Crystal & Symmetry & Case & expt. & Functional & Remark & Result \\
\hline
monoclinic zirconium titanate (ZrTiO$_4$) & C2/m, no. 12 & (001) face, 21.7 Å slab & - & r2SCAN & - & average distance from each atom to its closest neighbor 1.936 angstrom; film thickness (nucleus to nucleus) 21.84 angstrom; shortest interatomic distance 1.814 angstrom \\
orthorhombic NiTi & Pnma, no. 62 & - & NiTi (phase not stated): band gap = 0 eV (metallic, no gap) & OFR2 & - & calculated bandgap 0.00 eV \\
monoclinic Bi$_2$OTe$_2$ & C2/m, no. 12 & - & - & LDA & - & calculated bandgap 0.20 eV \\
hexagonal BaGa & P6$_3$/mmc, no. 194 & neutral missing Ga atom, 24-atom simulation cell, Ba-rich chemical potentials & - & r2SCAN & doubtful & ΔE$_f$ -0.11 eV \\
tetragonal Ge$_2$NiPd$_2$Ru (001) surface & P4$_2$/nmc, no. 137 & 12.7 Å slab & - & r2SCAN & - & mean density of states in a window of roughly ±0.2 eV centred on E$_F$ 0.845 states/eV per atom \\
hexagonal PtSc$_6$Te$_2$ & P$\bar{6}$2m, no. 189 & - & - & r²SCAN+SOC & - & mean density of states in a window of roughly ±0.2 eV centred on E$_F$ 1.089 states/eV per atom \\
triclinic AlAs$_3$In$_5$P$_3$ & P1, no. 1 & - & - & r2SCAN & - & lattice parameter a 4.186 angstrom; unit-cell parameter b 6.868 angstrom; c 11.08 angstrom \\
trigonal Al$_3$Ga$_2$NiSc$_3$ & P31m, no. 157 & Cu dopant on a Ga site, 1 out of 6 & - & r2SCAN & - & mean density of states in a window of roughly ±0.4 eV centred on E$_F$ 0.346 states/eV per atom \\
SrMn2Sb2 & P-3m1 & - & - & r²SCAN+rVV10 & - & highest spin magnetic moment among all atomic sites 4.261 μB \\
orthorhombic CCo$_2$HfSi & Cmcm, no. 63 & neutral O interstitial defect, pure-element reservoirs, 30-atom supercell & - & SOGGA & doubtful: it includes the strain energy of another functional's geometry & ΔE$_f$ 0.20 eV \\
tetragonal Ba$_2$MgSi$_4$Zn$_3$ & P$\bar{4}$m2, no. 115 & Pb dopant on a Si site (site 1 of 3), 12.5% Pb-doped & - & rMS-RPBEl & doubtful & mean density of states in a window of roughly ±0.4 eV centred on E$_F$ 0.269 states/eV per atom \\
rhombohedral Cs$_4$HgP$_2$ & R$\bar{3}$m, no. 166 & neutral P-on-Hg antisite, 28-site supercell & - & HSE06 & - & calculated widest band gap in the vicinity of the Fermi level 0.859 eV; calculated E$_{gap}$ (HOMO-LUMO) 0.859 eV; total spin moment per cell 1 μB; highest spin magnetic moment among all atomic sites 0.179 μB \\
orthorhombic BrIPb (110) surface & Pnma, no. 62 & 10.0 Å slab & - & r2SCAN & - & average distance from each atom to its closest neighbor 2.944 angstrom; film thickness (nucleus to nucleus) 9.492 angstrom; shortest interatomic distance 2.733 angstrom \\
trigonal BaLa$_2$Se$_3$ & P$\bar{3}$m1, no. 164 & Te dopant on a Se site (next to 3 Ba and 3 La), 1 out of 12 & - & HSE06 & - & substitution energy E$_{sub}$ 0.78 eV \\
trigonal Al$_3$As$_3$In$_5$P$_5$ & P3m1, no. 156 & Te dopant on an As site (site 1 of 3), 1 out of 9 & - & r2SCAN & - & lattice parameter a 4.114 angstrom; c 27.17 angstrom; avg. dopant–NN distance (4 neighbors) 2.797 angstrom; relative change in volume per atom 1.143 % \\
triclinic rhenium ditelluride (ReTe$_2$) & P$\bar{1}$, no. 2 & ultrathin sheet, number of layers: 1 & - & r²SCAN+D3(BJ) & - & hole effective mass m$_h$* harmonically averaged over directions 1.038 m0 \\
monoclinic Ca$_2$F$_8$Rh (001) surface & C2/m, no. 12 & 8.5 Å slab & - & HSE06 & - & E$_{vac}$ − E$_{CBM}$ 5.53 eV \\
tetragonal Au$_3$Ba$_2$GeZn$_4$ & P$\bar{4}$m2, no. 115 & - & - & LAK & doubtful: it includes the strain energy of another functional's geometry & formation energy from the elements -0.45 eV per atom \\
NiTi2O5 & Cmcm & (001) surface, 9.8 Å film & - & LDA+U & - & highest spin magnetic moment among all atomic sites 1.703 μB \\
trigonal Ag$_2$Cu$_7$ (11$\bar{2}$0) surface & P$\bar{3}$1m, no. 162 & 9.1 Å slab & - & BEEF-vdW & - & E$_{vac}$ − E$_F$ 4.66 eV \\
orthorhombic BiMnO$_4$ & Cmmm, no. 65 & Cd dopant on a Mn site, 1 out of 4 & - & HSE06 & - & mean density of states in a window of roughly ±0.4 eV centred on E$_F$ 0.084 states/eV per atom; spin polarisation near the Fermi level 21.46 %; total spin moment per cell 10.41 μB; highest spin magnetic moment among all atomic sites 3.595 μB \\
tetragonal AgHfZn (110) surface & I4mm, no. 107 & 10.8 Å slab & - & PBEsol & - & surface energy σ 1.52 J m⁻² \\
MgPt4Ni3Pd & Fmm2 & - & - & HSE06 & - & calculated bandgap 0.00 eV \\
tetragonal Br$_4$Cs$_2$I$_2$Pd & I4/mmm, no. 139 & neutral I-on-Pd antisite, pure-element reservoirs, 36-atom supercell & - & PBEsol & - & ΔE$_f$ 1.47 eV \\